Calculated properties

With DFT-PBEsol, we obtain for ordered Mo0.5W0.5Co3 in #65 a mixing enthalpy with respect to I4/mmm MoCo3 and I4/mmm WCo3 of -0.046 meV atom⁻¹, a Poisson's ratio (Voigt–Reuss–Hill average) of 0.285, an aggregate compressional wave velocity VP of 6.366 km/s, an aggregate shear-wave velocity VS of 3.490 km/s and an elastic Debye temperature θD of 516.8 K.